Calculated properties

When Ag2InGaBr4I4 (P1) is calculated with GW (G0W0 from r2SCAN), the computed VBM–CBM gap is 4.15 eV.
We ran BLYP on Fe2Pt3 (I4/mmm) (on the lattice of Fe2Ni3) and found that its computed VBM–CBM gap is 0.00 eV.